First-principles data

aqueous-phase [Ti(C<sub>6</sub>H<sub>4</sub>O<sub>2</sub>)(OH)<sub>2</sub>(H<sub>2</sub>O)<sub>2</sub>] (distorted octahedral, singlet, ligand bound by 2 phenolic O; ligand, in any protonation state: catecholate) was studied in ωB97M-V/SMD//B3LYP-D4 with no outer waters, where its lowest Wiberg bond order from Ti to the ligand's phenolic O equals 0.62, its highest Wiberg bond order from Ti to the ligand's phenolic O equals 0.75, its Ti–OH Wiberg bond index equals 0.96, its lowest Ti–OH2 Wiberg bond index equals 0.25 and its Ti–H₂O Wiberg bond order (highest value) equals 0.30.